With r2SCAN+rVV10, we obtain for the NbOI₂-type phase of monolayer NbOI₂ (at +2% strain along the halogen-bridged axis with the other axis held, uniform polarization reversal at fixed lattice, s is the path length over all atoms) (remark: not checked against measurements) an E(s) − E(0) at s = 0.04 Å of 2.1 meV per 8-atom cell, an E(s) − E(0) at s = 0.08 Å of 7.5 meV per 8-atom cell, an E(s) − E(0) at s = 0.12 Å of 10.5 meV per 8-atom cell, an E(s) − E(0) at s = 0.16 Å of 6.5 meV per 8-atom cell and an E(s) − E(0) at s = 0.21 Å of 3.2 meV per 8-atom cell.